DFT results

Calculations on monoclinic Co2InSb in C2/m with DFT (PBEsol) (remark: doubtful) yield a ΔEf of 0.0 eV/atom.
Calculations on a film with its surfaces parallel to the (11-20) planes of caesium hexafluorobismuthate (CsBiF6) (about 8 Å thick, with Cl for the outermost F) with HSE06@PBE yield a calculated electronic band gap of 3.8 eV.
With PET-OMat-S (machine-learned potential), we obtain for a neutral Si vacancy (site 2 of 2) in tetragonal GeSi5N8 in I-4 (28-atom cell, from the pure elements) a formation enthalpy of 9.7 eV.
With DFT-LDA, we obtain for monoclinic InGa5As6 (010) in Cm (18.2 Å film) an ionisation energy of 4.9 eV.
With DFT (PBEsol), we obtain for monoclinic WMo5 in C2/m a density of states N(E) averaged over approximately EF ± 0.2 eV of 0.577 states/eV per atom.
With vdW-DF2, we obtain for alpha-tungsten diphosphide (100) (3.7 Å film) (remark: doubtful: it includes the strain energy of another functional's geometry) a surface energy σ of 1.2 J/m^2.
Calculations on cubic NbNi2Al (110) in Fm-3m (4.2 Å film) with DFT (r2SCAN) yield a density of states N(E) averaged over approximately EF ± 0.2 eV of 0.624 states/eV per atom.
Calculations on polar orthorhombic hafnium(IV) oxide (100) in Pca21 (7.8 Å film) with rVV10 yield an ionisation energy of 7.4 eV.
With revPBE+D3(BJ), we obtain for a (110) slab of cubic carbon (C) in Fd-3m (10.1 Å film, hydrogen-capped) a calculated electronic band gap of 2.0 eV. Experimentally, bulk C (diamond, Fd-3m) has a band gap of 5.4 eV (0 K).
Calculations on a (110) slab of cubic palladium diselenide (PdSe2) in Pa-3 (6.6 Å film) with DFT (PBE) yield a density of states N(E) averaged over approximately EF ± 0.2 eV of 0.630 states/eV per atom.
Calculations on PbCl2-type barium dibromide (001) (14.8 Å film) with PBE0@PBE yield an E_vac − E_CBM of 1.2 eV.
Calculations on orthorhombic Be3ZnO4 (110) in Amm2 (6.4 Å film) with DFT (PBE) yield an E_vac − E_CBM of 3.3 eV.
Calculations on a neutral Ru vacancy (site 2 of 3) in Ru5CuAl6 in Cmmm (24-atom cell) with DFT (PBEsol) yield an avg. 1NN radial relaxation around the defect (+ outward, − inward) of -0.023 Å and a maximum change in position of a host atom of 0.032 Å.
With DFT (PBEsol), we obtain for a neutral Zn vacancy (site 3 of 3) in trigonal HgZnSe2 in P3m1 (36-atom cell, from the pure elements) a formation enthalpy of 2.8 eV.
With DFT (PBEsol), we obtain for monoclinic ZrTiSi4 (001) in C2/m (14.4 Å film) a density of states N(E) averaged over approximately EF ± 0.2 eV of 0.253 states/eV per atom.
With PBE+D3(BJ), we obtain for neutral interstitial Ga in trigonal Ga4TeSe2S in P3m1 (32-atom cell) a maximum change in position of a host atom of 0.256 Å.